First-principles data

When a Ga atom (bonded to 4 O; 3.83 Å from the defect) at interstitial H (charge -1; as H on metal; nearest metals Ga at 1.8 Å, In at 2.0 Å, Ga at 2.9 Å, In at 2.9 Å and In at 3.0 Å) in amorphous InGaZnO4 is calculated with r²SCAN (remark: not checked against measurements; a learned potential made the glass; usually not the lowest form at this charge; without the cell's charged background, about 0.2 eV higher per unit of positive charge; with the core hole its sign may differ), the initial-state Ga 1s binding-energy shift (relative to its element's mean in the defect-free film) is 0.04 eV and the initial-state Ga 1s binding-energy shift (relative to the same atom without the defect) is -0.06 eV.